1. NdAu2In (Fm-3m): r2SCAN meta-GGA average Bader volume of Nd 18.4 Å^3, average Bader volume of Au 25.2 Å^3, average Bader volume of In 20.4 Å^3
2. PdSnBi (F-43m): r2SCAN+rVV10 average Bader volume of Pd 20.9 Å^3, average Bader volume of Sn 24.7 Å^3, average Bader volume of Bi 27.4 Å^3
3. Pd8Pt (I4/mmm, #139): r2SCAN meta-GGA Pt magnetic moment 0.44 μB
4. Al3AuLa2 (P6_3/mmc, #194): r2SCAN meta-GGA (remark: metallic, and in good metals electrons carry most of the heat) B/G ratio 1.76, longitudinal elastic wave velocity (vl) 4.49 km s⁻¹, shear-wave speed cs 2.55 km s⁻¹, average acoustic velocity 2.84 km s⁻¹, characteristic Debye temperature Θ 302 K, κph,min 0.68 W m-1 K-1
5. Ga8InZn2 (Cm, #8): r2SCAN meta-GGA volume 18.9 Å³ per atom
6. Rb3NaNp3S8 (R-3m): r2SCAN+rVV10 mh* (ab plane) 7.3 mₑ, m*h,∥c 16 mₑ
7. Ca6Ag5In (Cmmm): r2SCAN meta-GGA ρλ along the worst axis 17.1 ×10⁻¹⁶ Ω m²
8. Y2RuGeSi (C2/m): r2SCAN meta-GGA (remark: metallic, and in good metals electrons carry most of the heat) B/G ratio 1.66, longitudinal elastic wave velocity (vl) 5.50 km s⁻¹, shear-wave speed cs 3.18 km s⁻¹, average acoustic velocity 3.53 km s⁻¹, characteristic Debye temperature Θ 387 K, κph,min 0.89 W m-1 K-1
9. Au3Ba4Sn (Pmm2, #25): r2SCAN meta-GGA mean net atomic charge of Ba from Bader analysis 1.19 e, mean net atomic charge of Au from Bader analysis -1.22 e, mean net atomic charge of Sn from Bader analysis -1.11 e
10. BaIn2Mg2Sr2 (R-3m, #166): r2SCAN meta-GGA hyperbolic spectral bandwidth Δ(ħω) 0.00 eV, average interband ε₂ between 800 and 2500 nm 22
11. TmHI2 (R3m): r2SCAN+rVV10 shifted to the HSE06 gap (remark: 4f levels left out) E_onset (direct absorption, α = 1/μm) 4.10 eV, computed absorption onset relative to the band gap 0.41 eV, E_onset (direct absorption, α = 10/μm) 4.15 eV, optical absorption coefficient for vertical transitions at a wavelength of 589 nm 0.00 per μm, ideal solar cell efficiency for a 0.5 μm thick absorber with direct absorption only 0.0 %
12. CaRh2Zn9 (I4_1/amd, #141): r2SCAN meta-GGA hyperbolic spectral bandwidth Δ(ħω) 0.00 eV, average interband ε₂ between 800 and 2500 nm 56
13. GaNbY (P4/nmm, #129): r2SCAN meta-GGA imaginary dielectric function ε2 (interband only) at 3 eV 14, imaginary dielectric function ε2 (interband only) at 5 eV 6.3
14. CoNbO4 (C2/m, #12): GW (G0W0 from r2SCAN) computed smallest direct gap 1.84 eV, VBM quasiparticle weight Z 0.66, quasi-particle pole strength at the conduction band bottom 0.67, computed band gap with SOC 1.84 eV, computed SOC-corrected minimum direct gap 1.84 eV
15. InMg2 (P-1, #2): r2SCAN meta-GGA hyperbolic spectral bandwidth Δ(ħω) 0.00 eV, average interband ε₂ between 800 and 2500 nm 55
16. SrYCuS3 (Cmcm): r2SCAN meta-GGA average electron effective mass 0.66 mₑ